- gas-phase reaction Rh(acac)(COD) + Si2H6 → Rh(SiH3)2(acac)(COD), acac: acetylacetonate, cod: 1,5-cyclooctadiene: ωB97M-V//ωB97X-D3(BJ) (remark: this method missed its lab check on transition metals' reaction enthalpies) heat of reaction ΔH at 298 K -43.2 kJ mol⁻¹, free enthalpy of reaction ΔrG at 100 °C and 1 bar 20.6 kJ mol⁻¹, free enthalpy of reaction ΔrG at 200 °C and 1 bar 38.0 kJ mol⁻¹, free enthalpy of reaction ΔrG at 300 °C and 1 bar 55.3 kJ mol⁻¹, free enthalpy of reaction ΔrG at 400 °C and 1 bar 72.5 kJ mol⁻¹
- gas-phase reaction OsCp2 + H2O → OsCp(OH) + CpH: CCSD(T)//PBE0-D3(BJ) (remark: not checked against measurements) heat of reaction at 298 K (ΔH, negative if exothermic) 264.4 kJ mol⁻¹